Within DFT-r2SCAN, trigonal Pb3SSe2 [No. 164] (remark: doubtful) is found to have an effective mass of electrons of 0.15 m_0.
Within DFT-r2SCAN, rhombohedral SbRhF6 [No. 148] (remark: doubtful: it relaxed to a cell whose proportions differ from the given one's by over 8%) is found to have an effective mass of electrons of 0.91 m_0.
rhombohedral TlAgNa2F6 [No. 146] (ε_biax = -1% in the (11-20) plane) was studied in DFT-PBEsol, where its effective mass of electrons equals 0.57 m_0.
Within r2SCAN+rVV10, monoclinic Re2HfS3Se2Te [No. 8] (ε_biax = -2.4% in the (001) plane) (remark: doubtful) is found to have an effective mass of electrons of 1.34 m_0.
tetragonal SnMnLi2Se4 [No. 82] (ε_biax = +3% in the (110) plane, all other strains zero) was studied in DFT-PBEsol, where its effective mass of electrons equals 0.84 m_0.
Within HSE06+D3, CO2 phase I (pressurized to 8 GPa) is found to have an effective mass of electrons of 0.93 m_0.
C7H4BrNS [P21] (at 4.5 GPa) was studied in r2SCAN+D3(BJ), where its effective mass of electrons equals 1.35 m_0.
hexagonal Te2Se [No. 186] (+3% uniaxial deformation along [0001], cell otherwise fixed) was studied in DFT (LDA), where its effective mass of electrons equals 0.10 m_0.
Within DFT-PBEsol, orthorhombic ordered Mg0.25Zn0.75O [No. 26] (+1.5% shear deformation between [010] and [001]) is found to have an effective mass of electrons of 0.21 m_0.
Ba3ZnO4 [R-3c] was studied in AM05, where its effective mass of electrons equals 0.55 m_0.
Within HLE16, orthorhombic GaIn2ScN4 [No. 65] is found to have an effective mass of electrons of 0.15 m_0.
triclinic C6H4ClN3 [No. 2] (pressurized to 0.5 GPa) was studied in r2SCAN+D3(BJ) (remark: doubtful), where its effective mass of electrons equals 3.51 m_0.
monoclinic Sn2Cd2SiO8 [No. 12] (pressurized to 5 GPa) was studied in DFT-PBEsol, where its effective mass of electrons equals 0.23 m_0.
Within DFT-r2SCAN, tetragonal Ga2TlAg3Te6 [No. 82] is found to have an effective mass of electrons of 0.04 m_0.
Within DFT (LDA), trigonal GaBN2 [No. 156] (ε_biax = +2% in the (0001) plane, all other strains zero) is found to have an effective mass of electrons of 0.38 m_0.
Within rVV10, monoclinic C14H24Si2 [No. 12] (pressurized to 0.5 GPa) (remark: doubtful) is found to have an effective mass of electrons of 2.25 m_0.
Rb3CoH6 [Fm-3m] (+1.2% biaxial strain in the (111) plane) was studied in TASK, where its effective mass of electrons equals 0.85 m_0.
Within TPSS, Hf2SiGeO8 [I-4m2] is found to have an effective mass of electrons of 0.56 m_0.
Within HSE06+D3, monoclinic C3H9ClSi [No. 11] (+3.6% shear deformation between [001] and [010]) is found to have an effective mass of electrons of 0.55 m_0.
Within DFT-r2SCAN, rhombohedral In4Ba3O9 [No. 155] is found to have an effective mass of electrons of 0.28 m_0.
Within HISS, trigonal Cu3Lu3SeS5 [No. 157] (remark: doubtful) is found to have an effective mass of electrons of 0.77 m_0.
Within rev-vdW-DF2, ScBi3Sb2Te9 [P3m1] is found to have an effective mass of electrons of 0.20 m_0.
orthorhombic Pb3Mg2Se3S2 [No. 44] (-0.75% [100] uniaxial strain) was studied in DFT-r2SCAN, where its effective mass of electrons equals 0.30 m_0.
orthorhombic Ga2PbTe4 [No. 66] was studied in DFT-PBEsol, where its effective mass of electrons equals 0.14 m_0.
wurtzite ZnTe (ε_biax = +3% in the (11-20) plane, all other strains zero) was studied in TASK, where its effective mass of electrons equals 0.14 m_0. In experiments on unstrained ZnTe (F-43m), the electron mass is 0.12 m_e (average weighted mass).
trigonal Na2TeF6 [No. 162] (ordering with P-31m symmetry, 33% of pairs unlike) was studied in MS2, where its effective mass of electrons equals 3.01 m_0.
Within DFT (LDA), SrCu2SiSe4 [I222] is found to have an effective mass of electrons of 0.37 m_0.
monoclinic AuLuSSe [No. 12] was studied in TM, where its effective mass of electrons equals 0.17 m_0.
orthorhombic C12H8O4S4 [No. 20] (ε_biax = -1.2% in the (001) plane) was studied in r2SCAN+D3(BJ)-ATM, where its effective mass of electrons equals 1.72 m_0.
Within DFT-r2SCAN, orthorhombic KCsAs3 [No. 69] is found to have an effective mass of electrons of 0.52 m_0.
rhombohedral Cu3KRb2As2 [No. 166] was studied in r2SCAN+D3(BJ), where its effective mass of electrons equals 0.47 m_0.
Within r2SCAN+D3(BJ), tetragonal RhSi4O10 [No. 130] (remark: doubtful) is found to have an effective mass of electrons of 4.14 m_0.